DFT results

crystal & symmetry & theory & result \\
\hline
URu3B2 & P6/mmm & r2SCAN & Drude plasma energy ħΩ_p 3.32 eV; root mean square (RMS) electron velocity on the Fermi surface 3.11 ×10⁵ m/s; interconnect figure of merit ρλ 16.6 ×10⁻¹⁶ Ω m²; minimum plasma frequency 2.94 eV; maximum plasma frequency 3.97 eV; ρ$_{0λ}$ along the best axis 12.4 ×10⁻¹⁶ Ω m² \\
monoclinic V$_4$Mo$_2$Al$_3$C$_3$ (vanadium molybdenum aluminum carbide) & C2/c, no. 15 & r2SCAN & Drude plasma energy ħΩ_p 3.74 eV; root mean square (RMS) electron velocity on the Fermi surface 3.82 ×10⁵ m/s; interconnect figure of merit ρλ 13.9 ×10⁻¹⁶ Ω m²; minimum plasma frequency 2.39 eV; maximum plasma frequency 4.26 eV; ρ$_{0λ}$ along the best axis 11.0 ×10⁻¹⁶ Ω m² \\
Pr-Co-Ga compound PrCo2Ga8 & Pbam & r2SCAN & praseodymium 5d occupation number per atom 2.4; occupied Pr 5d band center relative to the Fermi level -3.41 eV; cobalt 3d occupation number per atom 8.0; occupied Co 3d band center relative to the Fermi level -2.14 eV; gallium 4s occupation number per atom 1.0; occupied Ga 4s band center relative to the Fermi level -6.93 eV \\
Cu8GeSe6 & Cc & r2SCAN & copper 3d occupation number per atom 9.8; VBM-referenced center of mass of the occupied Cu 3d partial DOS -2.12 eV; germanium 4s occupation number per atom 1.3; VBM-referenced center of mass of the occupied Ge 4s partial DOS -10.11 eV; germanium 4p occupation number per atom 2.3; selenium 4p occupation number per atom 4.7 \\